DFT results

We ran r²SCAN+U on NaSr6Ni3O12 (C2, monoclinic) and found that its magnetic moment per atom is 0.14 Bohr magnetons per atom. We ran HSE06 on Li2(OH)Cl (Pnma, orthorhombic) and found that its theoretical VBM–CBM gap is 6.87 eV. When AgCo2InTe6 (P21/c) is calculated with r²SCAN+rVV10, the magnetic moment per atom is 0.00 Bohr magnetons per atom. We ran r²SCAN on MgFe2Ni3Sb3 (P6_3mc, hexagonal) and found that its mass per unit volume is 7.08 g cm⁻³, its signed distance to the hull of all other phases (positive above) is 210 meV per atom, its atomization energy per atom is 3.68 eV/atom and its N(E_F) is 0.42 per eV per atom. When CaBi(PO4)Cl2 (P-1, triclinic) is calculated with r²SCAN, the theoretical VBM–CBM gap is 4.11 eV. We ran LAK on Zn2AlP5 (I-4) and found that its formation enthalpy is -0.42 eV/atom. When AlMoO3 (P2_1/m, monoclinic) is calculated with r²SCAN+U, the bulk modulus B is 126 GPa. We ran r²SCAN+rVV10 on Ru2P2Se (P2_1/c, monoclinic) and found that its mass per unit volume is 7.47 g cm⁻³, its signed distance to the hull of all other phases (positive above) is 126 meV per atom and its atomization energy per atom is 5.19 eV/atom. We ran r²SCAN on Sn2Ge (Pnma, orthorhombic) and found that its formation enthalpy is 0.03 eV/atom. When ScMoO2 (P63/mmc) is calculated with r²SCAN, the theoretical VBM–CBM gap is 0.00 eV. When Hf(CO3)2 (P-1) is calculated with r²SCAN+rVV10, the theoretical smallest direct band-gap energy E_g,dir is 4.25 eV. When Ni2B (Fddd, orthorhombic) is calculated with r²SCAN, the formation enthalpy is -0.26 eV/atom. Experiment gives Ni2B (tetragonal, I4/mcm) a formation enthalpy of -63.8 kJ/mol (298 K). When FeNbTe2 (Pmna, orthorhombic) is calculated with PBEsol, the mass per unit volume is 7.53 g cm⁻³, the signed distance to the hull of all other phases (positive above) is 25 meV per atom and the N(E_F) is 0.65 per eV per atom. We ran r²SCAN on Nb2Fe (Cmmm) and found that its highest magnetic moment on any atom is 2.16 μB, its spontaneous magnetization is 0.28 T, its magnitude of the spin polarization at the Fermi level is 22 % and its min(E_non-FM) − E_FM is 10 meV per magnetic atom. When Sr3YCu8O16 (P-4, tetragonal) is calculated with r²SCAN, the shear modulus μ is 51 GPa and the Young's modulus is 136 GPa. We ran r²SCAN on Zr4TaNbN6 (P-62m) and found that its magnetic moment per atom is 0.00 Bohr magnetons per atom. When CuAlN2 (I-42d, tetragonal) is calculated with r²SCAN+rVV10, the highest magnetic moment on any atom is 0.32 μB, the spontaneous magnetization is 0.00 T and the min(E_non-FM) − E_FM is -6 meV per magnetic atom. When Fe4Al9 (I4/mmm, tetragonal) is calculated with r²SCAN, the bulk modulus B is 121 GPa. When MgAl2TiO6 (P2_1, monoclinic) is calculated with r²SCAN, the magnetic moment per atom is 0.00 Bohr magnetons per atom. When the (11-20) surface of Ca3Pm3TlSnN2 (R-3m) is calculated with r²SCAN+rVV10, the workfunction is 2.31 eV. We ran r²SCAN on the (101) facet of LaThCo4B4 (F222, orthorhombic) (NSP calculation) and found that its workfunction is 3.46 eV. We ran r²SCAN+U on WMoO3 (R-3, rhombohedral) and found that its average volume per atom is 12.0 Å³/atom. We ran r²SCAN on SrSc2IrO6 (R3) (remark: the magnetic order is undecided) and found that its magnetic moment per atom is 0.10 Bohr magnetons per atom. We ran r²SCAN+U on V3O5 (P-1) and found that its formation enthalpy is -2.52 eV/atom. As measured, V3O5 (P2/c) has a formation enthalpy of -1933 kJ/mol (298 K). When CuMoO3 (C2/c, monoclinic) is calculated with r²SCAN+U (remark: not an altermagnet), the degree of spin polarisation of a current flowing in the best direction is 0.00 %, the maximum altermagnetic spin splitting is 0.00 eV and the avg. altermagnetic splitting ΔE_avg is 0.000 eV. When FePd5Si3 (Amm2, orthorhombic) is calculated with r²SCAN, the highest magnetic moment on any atom is 2.04 μB, the spontaneous magnetization is 0.18 T, the magnitude of the spin polarization at the Fermi level is 31 % and the min(E_non-FM) − E_FM is 7 meV per magnetic atom. When GaSi2 (Pmna, orthorhombic) is calculated with r²SCAN, the formation enthalpy is 0.04 eV/atom. When ScWAs3 (C2/m, monoclinic) is calculated with r²SCAN+rVV10, the magnetic moment per atom is 0.00 Bohr magnetons per atom. When MgTa2N4 (P2/c, monoclinic) is calculated with r²SCAN, the mass per unit volume is 9.03 g cm⁻³, the signed distance to the hull of all other phases (positive above) is 122 meV per atom and the atomization energy per atom is 6.43 eV/atom. When Ba4CaScRuMoO12 (Pmmn, orthorhombic) is calculated with r²SCAN+U+rVV10, the average volume per atom is 14.0 Å³/atom. When Na3AlSiO4(CO3) (P2_1/m, monoclinic) is calculated with HSE06, the average volume per atom is 11.1 Å³/atom. We ran r²SCAN+U on CsCuMgF6 (Cm) and found that its average volume per atom is 14.7 Å³/atom.